Simulation summary

Sn$_5$In$_2$ (space group Immm), (100)-oriented surface, 8.5 Å slab; GAM (remark: doubtful); density of states within about 0.2 eV of the Fermi energy: 0.403 states/eV per atom
BaBi2O6 (space group Fddd), W substituting for Bi, 1 in 8; PET-OMAD-S (machine-learned potential); energy of substitution: -5.69 eV
D03 GaFe$_3$, Sn dopant on a Ga site, 25% Sn doping; r²SCAN; lattice parameter a: 5.856 Å; average nearest-neighbor distance at the 8-coordinate dopant site: 2.604 Å; atomic volume change ΔΩ/Ω$_0$: 3.217 %
orthorhombic perovskite ZnGeO$_3$, Se dopant on a Zn site, 1 out of 8; r²SCAN; lattice parameter a: 5.122 Å; unit-cell parameter b: 7.262 Å; c-axis lattice parameter: 5.096 Å; average nearest-neighbor distance at the 4-coordinate dopant site: 2.200 Å; atomic volume change ΔΩ/Ω$_0$: 2.330 %